DFT results

Within DFT-r2SCAN, CuTi2Sb2P in Cm is found to have a density of states within about 0.4 eV of the Fermi level of 0.604 states/eV per atom, a highest zone-centre vibration of the computed cell of 284.4 cm⁻¹ and an energy of mixing from CuTi2Sb3 and CuTi2P3 in the P-4m2 structure of 88.37 meV/atom. NbCu2 in Immm (on the lattice of NbPd2) was studied in WC, where its theoretical band gap equals 0.00 eV. Within SCAN, IrPt₂Zn in P4/mmm is found to have a formation energy of -0.20 eV/atom. In₂GaBSb₂As₂ in Pmm2 was studied in PET-OMAD-S (machine-learned potential) (remark: without LO-TO splitting), where its highest zone-center phonon equals 535 cm-1. Within r2SCAN+D3(BJ), As₄O₂Se₃S in P1 is found to have a density of 4.584 g/cm³, a mean distance to the nearest neighbour of 2.135 Å, a lattice constant a of 4.339 Å, a lattice constant b of 5.564 Å, a lattice constant c of 9.185 Å and a mean distance from S to its 2 nearest neighbours of 2.299 Å. BaNi3O4 in Cmmm was studied in DFT-PBEsol, where its volume equals 14.3 Å³/atom. Within DFT-PBEsol, CuInSiTe₃Se in P1 is found to have a formation energy of -0.19 eV/atom. RbKHgP in P6₃mc (constrained to the RbKNaP lattice) was studied in PET-OMat-S (machine-learned potential), where its lowest optical phonon at the zone centre (negative if imaginary) equals 19.94 cm⁻¹.